Computed values

According to PBEsol ΔSCF on r2SCAN+rVV10 geometries, a surface O atom (bonded to H and 2 Hf, and to Hf of the adsorbate; level with the adsorbate-free surface's top heavy atom) beside the adsorbed product of the step O-H* + Hf(NEtMe)4 → O-Hf(NEtMe)3* + HNEtMe on hydroxylated monoclinic HfO2(001), with 7.6 bridging OH per nm² (coverage 0.95 per nm²) (remark: its lab check passed, but had no case like this; the product may have lower forms) has a core-level O 1s binding energy (from the vacuum level of the adsorbate-free surface, calibrated to one measured line) of 537.22 eV and a core-level O 1s binding-energy shift (relative to the substrate's own line) of 1.82 eV.
According to PBEsol ΔSCF on r2SCAN+rVV10 geometries, a surface O atom (bonded to H and Si, and to Ta of the adsorbate; level with the adsorbate-free surface's top heavy atom) beside the adsorbed product of the step O-TaCl4* + AlMe3 → O-TaMeCl3* + AlMe2Cl (earlier: TaCl5 binds at O-H and loses Cl as HCl) on α-cristobalite SiO2 (101) with silanol number αOH = 4.9 nm⁻² (single silanols) (coverage 0.61 per nm²) (remark: its lab check passed, but had no case like this; the product may have lower forms) has a core-level O 1s binding energy (from the vacuum level of the adsorbate-free surface, calibrated to one measured line) of 539.03 eV and a core-level O 1s binding-energy shift (relative to the substrate's own line) of 1.09 eV.
According to RPBE ΔSCF on r2SCAN+rVV10 geometries, a surface O atom (bonded to 3 Mo, and to Si of the adsorbate; 0.3 Å above the adsorbate-free surface's top heavy atom) beside reacted SiH3(NMe2) (split into C2H8NSi (on Mo and O) and H (on Mo)) on Mo(110), with half a layer of O in threefold hollows (2×1) (coverage 0.89 per nm²) (remark: its lab check passed, but had no case like this; other products may be lower) has a core-level O 1s binding energy (from the Fermi level, calibrated to one measured line) of 531.74 eV.
At the HSE06 ΔSCF on r2SCAN+rVV10 geometries level, a surface O atom (bonded to Ti; accepting an H bond from N, accepting 2 H bonds from O; 0.3 Å below the adsorbate-free surface's top heavy atom) beside reacted SiMe3(NMe2) (turned into C5H16NSi (with H from the slab, with no bond to the surface)) on surface-hydroxylated anatase TiO2(001) (4.7 OH_t/nm²) (coverage 0.78 per nm²) (remark: its lab check passed, but had no case like this; the real surface's full reconstruction is left out; other products may be lower) shows a core-level O 1s binding energy (from the vacuum level of the adsorbate-free surface, calibrated to one measured line) of 535.33 eV and a core-level O 1s binding-energy shift (relative to the substrate's own line) of -0.42 eV.
At the PBEsol ΔSCF on HSE06 geometries level, the mean line of the regular O atoms inside the amorphous Y2O3 in a stack of amorphous Y2O3/amorphous SiO2 heterostructure (remark: one small model of the interface) shows a core-level O 1s binding energy (from the valence band maximum of amorphous Y2O3, calibrated to one measured line) of 528.05 eV.
According to r2SCAN ΔSCF on r2SCAN+rVV10 geometries, an O atom (in OH; bonded to H, and to Ga and In of the surface) of reacted H2O (split into OH (on Ga and In) and H (on O)) on bare amorphous InGaZnO4 (coverage 0.86 per nm²) (remark: its lab check passed, but had no case like this; one small patch, and a learned potential made the glass; other products may be lower) has a core-level O 1s binding energy (from the vacuum level of the adsorbate-free surface, calibrated to one measured line) of 538.43 eV, a core-level O 1s binding-energy shift (relative to the substrate's own line) of 2.39 eV, an initial-state part of the O 1s shift (relative to the substrate's own line) of 1.34 eV and a final-state (screening) part of the O 1s shift (relative to the substrate's own line) of 1.05 eV.
According to PBEsol ΔSCF on r2SCAN+rVV10 geometries, an O atom (bonded to H, and to Si and Co of the surface) of intact adsorbed OH on clean CoSi2(111) surface with Si–Co–Si trilayer termination (coverage 0.91 per nm²) (remark: its lab check passed, but had no case like this) has a core-level O 1s binding energy (from the Fermi level, calibrated to one measured line) of 532.06 eV.
At the PBEsol ΔSCF on r2SCAN+rVV10 geometries level, an O atom (in CO; bonded to C) of the adsorbed product of the step Ru(dmbd)(CO)3 → Ru(dmbd)(CO)2* + CO* (dmbd = 2,3-dimethylbutadiene) on clean Rh(111) (coverage 1.01 per nm²) (remark: its lab check passed, but had no case like this; the product may have lower forms) shows a core-level O 1s binding energy (from the Fermi level, calibrated to one measured line) of 530.51 eV.
According to r2SCAN ΔSCF on r2SCAN+rVV10 geometries, an O atom (bonded to 2 H, and to Si of the surface) of intact adsorbed H2O on bare Si(100), with buckled dimers (p(2×2)) (coverage 0.85 per nm²) has a core-level O 1s binding energy (from the vacuum level of the adsorbate-free surface, calibrated to one measured line) of 540.01 eV.
According to r2SCAN ΔSCF on r2SCAN+rVV10 geometries, a surface O atom (bonded to 3 Ir, and to Al of the adsorbate; 0.1 Å above the adsorbate-free surface's top heavy atom) beside intact adsorbed AlMe2Cl on Ir(111)-(2×2) with 0.25 ML of O in fcc sites (coverage 0.98 per nm²) (remark: its lab check passed, but had no case like this; at best metastable, as a reacted form is lower) has a core-level O 1s binding energy (from the Fermi level, calibrated to one measured line) of 530.48 eV.
According to PBEsol ΔSCF on r2SCAN+rVV10 geometries, a surface O atom (bonded to 4 Cu; 1.1 Å below the surface's top heavy atom; one of 4 alike) of bare Cu2O(111) (remark: its lab check passed, but had no case like this; another termination may be more stable; the surface is metastable, as it has a lower form) has a core-level O 1s binding energy (from the vacuum level, calibrated to one measured line) of 536.41 eV and a core-level O 1s binding-energy shift (relative to the substrate's own line) of 0.40 eV.
According to r2SCAN ΔSCF on r2SCAN+rVV10 geometries, an O atom (bonded to H and O) of intact adsorbed H2O2 on clean C54-TiSi2(001) (coverage 0.64 per nm²) (remark: its lab check passed, but had no case like this; the thin slab distorts; the surface is metastable, as it has a lower form; at best metastable, as a reacted form is lower) has a core-level O 1s binding energy (from the Fermi level, calibrated to one measured line) of 531.39 eV.